Computed values

Calculations on electron transport in orthorhombic TeO2 (Fdd2) with HSE06 + SOC yield a Seebeck coefficient at 600 K (doping 1e+18 per cm³) of -547 μV/K, a Seebeck coefficient at 600 K (doping 1e+19 per cm³) of -351 μV/K, a Seebeck coefficient at 600 K (doping 1e+20 per cm³) of -177 μV/K and a Seebeck coefficient at 600 K (doping 1e+21 per cm³) of -98 μV/K.

Calculations on rhombohedral Mg2ScTaO6 (R3) with r2SCAN meta-GGA yield a rms displacement along one axis at 0 K (Mg) of 0.050 Å, a rms displacement along one axis at 0 K (Sc) of 0.040 Å, a rms displacement along one axis at 0 K (Ta) of 0.027 Å and a rms displacement along one axis at 0 K (O) of 0.053 Å.

Calculations on monoclinic GaAl2N3 (Cm) with r2SCAN meta-GGA yield a highest polar longitudinal frequency of 871 cm-1.

Calculations on TlBiPo2 (R-3m) with r2SCAN+rVV10 (remark: may be too low, without LO-TO splitting) yield a highest phonon frequency of 114 cm-1.

Calculations on NbSeI (R3m) with r2SCAN+rVV10 yield a rms displacement along one axis at 298 K (Nb) of 0.082 Å, a rms displacement along one axis at 298 K (Se) of 0.092 Å and a rms displacement along one axis at 298 K (I) of 0.092 Å.

With r2SCAN meta-GGA, we obtain for orthorhombic Y2S3 (Pnma) (at 600 K) a median free path (heat carriers) of 9.6 nm, a median speed (heat carriers) of 2.8 km/s and a median lifetime (heat carriers) of 2.8 ps.

With r2SCAN meta-GGA, we obtain for TaRuSb (F-43m) a mean on site force constant (Ta) of 228 N/m, a mean on site force constant (Ru) of 271 N/m and a mean on site force constant (Sb) of 214 N/m.

Calculations on rhabdophane-type NdPO4 with r2SCAN meta-GGA yield a strongest Raman line of 993 cm-1, a strongest Raman line percent of area of 26, a strongest Raman line efficiency of 42 ×10⁻⁹ per cm per sr, a total Raman efficiency of 160 ×10⁻⁹ per cm per sr and a mean electronic permittivity of 2.77.